Sr4SbAsO [I4mm] was studied in r²SCAN+rVV10, where its mean on site force constant (Sr) equals 79 N/m, its mean on site force constant (Sb) equals 70 N/m, its mean on site force constant (As) equals 65 N/m and its mean on site force constant (O) equals 107 N/m.

Within DFT-r2SCAN, K2SnO3 [Pnma] is found to have a mean on site force constant (K) of 44 N/m, a mean on site force constant (Sn) of 449 N/m and a mean on site force constant (O) of 171 N/m.

Within r²SCAN+U, IrCoF6 [R-3] is found to have a mean on site force constant (Co) of 196 N/m, a mean on site force constant (Ir) of 785 N/m and a mean on site force constant (F) of 156 N/m.

Within r²SCAN+rVV10, CuGaSnSe4 [I-4] is found to have a mean on site force constant (Cu) of 64 N/m, a mean on site force constant (Ga) of 153 N/m, a mean on site force constant (Sn) of 184 N/m and a mean on site force constant (Se) of 126 N/m.

Ge(PO4)F [Pnma] was studied in DFT-r2SCAN, where its mean on site force constant (Ge) equals 484 N/m, its mean on site force constant (P) equals 1036 N/m, its mean on site force constant (O) equals 396 N/m and its mean on site force constant (F) equals 150 N/m.

Within r²SCAN+U, VSnO4 [I41md] is found to have a mean on site force constant (Sn) of 427 N/m, a mean on site force constant (V) of 306 N/m and a mean on site force constant (O) of 228 N/m.

Within DFT-r2SCAN, Ba3NF3 [P21/m] is found to have a mean on site force constant (Ba) of 92 N/m, a mean on site force constant (N) of 65 N/m and a mean on site force constant (F) of 46 N/m.

grumiplucite (Bi2HgS4) [C2/m] was studied in r²SCAN+rVV10, where its mean on site force constant (Bi) equals 97 N/m, its mean on site force constant (Hg) equals 124 N/m and its mean on site force constant (S) equals 98 N/m.